Calculated properties

Cs2TiCl4Br2 (Imm2) / PBEsol / lattice parameter a: 7.316 angstrom / unit cell dimension b: 10.41 angstrom / cell parameter along the c axis: 7.280 angstrom / density ρ: 3.684 g/cm^3 / mean NN distance: 2.666 angstrom
Nb4W3Mo (Pm), (001)-plane biaxial strain: -4.5% / r2SCAN / lattice parameter a: 2.673 angstrom / unit cell dimension b: 8.682 angstrom / cell parameter along the c axis: 5.636 angstrom / density ρ: 13.05 g/cm^3 / mean NN distance: 2.673 angstrom / minimum distance from W to its nearest neighbors: 2.673 angstrom
AgCrP2Se6, 2D form / PBEsol / lattice parameter a: 6.264 angstrom / mean NN distance: 2.309 angstrom / vertical distance between the top and bottom atoms: 3.359 angstrom / minimum distance from Cr to its nearest neighbors: 2.518 angstrom / d_max from Cr to its first coordination shell: 2.518 angstrom
BeO (P42/mnm) / r2SCAN / lattice parameter a: 4.612 angstrom / cell parameter along the c axis: 2.686 angstrom / density ρ: 2.908 g/cm^3 / mean NN distance: 1.614 angstrom [experiment: a = 4.75, c = 2.74 Å (β), density 2.69 g/cm³ (rutile, high-temperature form, above about 2050 C)]